reactant-side complex (gas-phase ligand exchange, SiBr(CH₃)₃ + Al(CH₃)₃ → Si(CH₃)₄ + Al(CH₃)₂Br), singlet / ωB97X-D3(BJ) / Si-Br distance (bond that the reaction breaks): 2.28 Å / Si-Br Mayer bond order (bond that the reaction breaks): 0.92 / Al-C distance (bond that the reaction breaks): 1.97 Å / Al-C Mayer bond order (bond that the reaction breaks): 1.04 / Si-C distance (bond that the reaction forms): 4.00 Å / Si-C Mayer bond order (bond that the reaction forms): 0.00